First-principles data

At the r²SCAN+U level, monoclinic Sr2YMn2O7 (P21/m) shows a mean Bader basin volume (Sr) of 15.3 Å³, a mean Bader basin volume (Y) of 12.9 Å³, a mean Bader basin volume (Mn) of 7.0 Å³ and a mean Bader basin volume (O) of 12.6 Å³.
At the r²SCAN level, triclinic Zr6ZnN (P-1) shows a mean Bader basin volume (Zr) of 20.3 Å³, a mean Bader basin volume (Zn) of 24.1 Å³ and a mean Bader basin volume (N) of 12.1 Å³.
At the r²SCAN level, CaMg2Zn6 (Immm) shows a mean Bader basin volume (Ca) of 13.8 Å³, a mean Bader basin volume (Mg) of 6.7 Å³ and a mean Bader basin volume (Zn) of 23.0 Å³.
According to r²SCAN, rhombohedral Sr3TcN3 (R-3) has a mean Bader basin volume (Sr) of 19.6 Å³, a mean Bader basin volume (Tc) of 15.4 Å³ and a mean Bader basin volume (N) of 17.7 Å³.